{"compound": "Ag2AsTeS4", "space_group": "P1", "method": "r2SCAN+rVV10", "Drude plasma energy ħΩ_p [eV]": 2.17, "rms Fermi velocity ⟨v_F²⟩^(1/2) [×10⁵ m/s]": 4.35, "ρλ [×10⁻¹⁶ Ω m²]": 46.3, "min. plasma freq. [eV]": 0.60, "highest plasma frequency ωp in any direction [eV]": 2.85, "resistivity–mean free path product along the best axis [×10⁻¹⁶ Ω m²]": 28.2}
{"compound": "SnPt₄Sc₅", "space_group": "P4/mmm, #123", "method": "r²SCAN", "Drude plasma energy ħΩ_p [eV]": 4.89, "rms Fermi velocity ⟨v_F²⟩^(1/2) [×10⁵ m/s]": 5.49, "ρλ [×10⁻¹⁶ Ω m²]": 12.8, "min. plasma freq. [eV]": 2.41, "highest plasma frequency ωp in any direction [eV]": 5.74, "resistivity–mean free path product along the best axis [×10⁻¹⁶ Ω m²]": 9.73}
{"compound": "Ni₂CaSrAs₂", "space_group": "P3̄m1, #164", "method": "r²SCAN", "Drude plasma energy ħΩ_p [eV]": 4.31, "rms Fermi velocity ⟨v_F²⟩^(1/2) [×10⁵ m/s]": 4.65, "ρλ [×10⁻¹⁶ Ω m²]": 14.8, "min. plasma freq. [eV]": 0.81, "highest plasma frequency ωp in any direction [eV]": 5.25, "resistivity–mean free path product along the best axis [×10⁻¹⁶ Ω m²]": 10.2}
{"compound": "Sr3IrZn2", "space_group": "Pnma", "method": "r²SCAN", "Drude plasma energy ħΩ_p [eV]": 1.91, "rms Fermi velocity ⟨v_F²⟩^(1/2) [×10⁵ m/s]": 2.59, "ρλ [×10⁻¹⁶ Ω m²]": 37.9, "min. plasma freq. [eV]": 1.56, "highest plasma frequency ωp in any direction [eV]": 2.46, "resistivity–mean free path product along the best axis [×10⁻¹⁶ Ω m²]": 24.8}
{"compound": "SnBa₂SbSe₅", "space_group": "Cmc2₁, #36", "method": "r2SCAN+rVV10", "Drude plasma energy ħΩ_p [eV]": 2.18, "rms Fermi velocity ⟨v_F²⟩^(1/2) [×10⁵ m/s]": 5.68, "ρλ [×10⁻¹⁶ Ω m²]": 69.9, "min. plasma freq. [eV]": 0.18, "highest plasma frequency ωp in any direction [eV]": 3.71, "resistivity–mean free path product along the best axis [×10⁻¹⁶ Ω m²]": 25.5}
{"compound": "HfLa₇", "space_group": "Fm3̄m, #225", "method": "r²SCAN", "Drude plasma energy ħΩ_p [eV]": 3.06, "rms Fermi velocity ⟨v_F²⟩^(1/2) [×10⁵ m/s]": 2.67, "ρλ [×10⁻¹⁶ Ω m²]": 15.8}
{"compound": "LiZr3In4", "space_group": "P4/mmm", "method": "r²SCAN", "Drude plasma energy ħΩ_p [eV]": 4.49, "rms Fermi velocity ⟨v_F²⟩^(1/2) [×10⁵ m/s]": 5.75, "ρλ [×10⁻¹⁶ Ω m²]": 14.7, "min. plasma freq. [eV]": 3.05, "highest plasma frequency ωp in any direction [eV]": 5.06, "resistivity–mean free path product along the best axis [×10⁻¹⁶ Ω m²]": 11.7}
{"compound": "Au₃PdF₉", "space_group": "Cc, #9", "method": "r²SCAN", "Drude plasma energy ħΩ_p [eV]": 0.28, "rms Fermi velocity ⟨v_F²⟩^(1/2) [×10⁵ m/s]": 1.01, "ρλ [×10⁻¹⁶ Ω m²]": 682, "min. plasma freq. [eV]": 0.18, "highest plasma frequency ωp in any direction [eV]": 0.34, "resistivity–mean free path product along the best axis [×10⁻¹⁶ Ω m²]": 493}
{"compound": "RuScAs", "space_group": "P6̄2m, #189", "method": "r²SCAN", "Drude plasma energy ħΩ_p [eV]": 3.87, "rms Fermi velocity ⟨v_F²⟩^(1/2) [×10⁵ m/s]": 5.41, "ρλ [×10⁻¹⁶ Ω m²]": 18.8, "min. plasma freq. [eV]": 1.43, "highest plasma frequency ωp in any direction [eV]": 6.39, "resistivity–mean free path product along the best axis [×10⁻¹⁶ Ω m²]": 7.15}
{"compound": "Al₂IrRh", "space_group": "Fm3̄m, #225", "method": "r²SCAN", "Drude plasma energy ħΩ_p [eV]": 4.81, "rms Fermi velocity ⟨v_F²⟩^(1/2) [×10⁵ m/s]": 6.17, "ρλ [×10⁻¹⁶ Ω m²]": 18.0}
{"compound": "Rh4SiP", "space_group": "R-3m", "method": "r²SCAN", "Drude plasma energy ħΩ_p [eV]": 6.93, "rms Fermi velocity ⟨v_F²⟩^(1/2) [×10⁵ m/s]": 7.60, "ρλ [×10⁻¹⁶ Ω m²]": 8.07, "min. plasma freq. [eV]": 6.91, "highest plasma frequency ωp in any direction [eV]": 6.97, "resistivity–mean free path product along the best axis [×10⁻¹⁶ Ω m²]": 7.96}
{"compound": "Ag₃NiMg₄", "space_group": "P4/mmm, #123", "method": "r²SCAN", "Drude plasma energy ħΩ_p [eV]": 7.10, "rms Fermi velocity ⟨v_F²⟩^(1/2) [×10⁵ m/s]": 9.55, "ρλ [×10⁻¹⁶ Ω m²]": 9.79, "min. plasma freq. [eV]": 6.56, "highest plasma frequency ωp in any direction [eV]": 7.35, "resistivity–mean free path product along the best axis [×10⁻¹⁶ Ω m²]": 9.13}
{"compound": "Ta2CoRh", "space_group": "P4/mmm", "method": "r²SCAN", "Drude plasma energy ħΩ_p [eV]": 5.12, "rms Fermi velocity ⟨v_F²⟩^(1/2) [×10⁵ m/s]": 5.01, "ρλ [×10⁻¹⁶ Ω m²]": 10.3, "min. plasma freq. [eV]": 3.64, "highest plasma frequency ωp in any direction [eV]": 5.72, "resistivity–mean free path product along the best axis [×10⁻¹⁶ Ω m²]": 8.42}
{"compound": "AlInYLa", "space_group": "P4mm, #99", "method": "r²SCAN", "Drude plasma energy ħΩ_p [eV]": 3.58, "rms Fermi velocity ⟨v_F²⟩^(1/2) [×10⁵ m/s]": 5.06, "ρλ [×10⁻¹⁶ Ω m²]": 22.0, "min. plasma freq. [eV]": 3.18, "highest plasma frequency ωp in any direction [eV]": 3.76, "resistivity–mean free path product along the best axis [×10⁻¹⁶ Ω m²]": 20.4}
{"compound": "UNi4In", "space_group": "F-43m", "method": "r²SCAN", "Drude plasma energy ħΩ_p [eV]": 2.05, "rms Fermi velocity ⟨v_F²⟩^(1/2) [×10⁵ m/s]": 1.56, "ρλ [×10⁻¹⁶ Ω m²]": 20.6}
{"compound": "Sc₆AgS₄", "space_group": "Cmcm, #63", "method": "r²SCAN", "Drude plasma energy ħΩ_p [eV]": 2.64, "rms Fermi velocity ⟨v_F²⟩^(1/2) [×10⁵ m/s]": 3.04, "ρλ [×10⁻¹⁶ Ω m²]": 23.4, "min. plasma freq. [eV]": 1.90, "highest plasma frequency ωp in any direction [eV]": 3.24, "resistivity–mean free path product along the best axis [×10⁻¹⁶ Ω m²]": 16.4}